Computed values

BaSrMn2O6 (P63/mmc), (10-12) surface; r2SCAN+U; surface energy γ 1.2 J/m2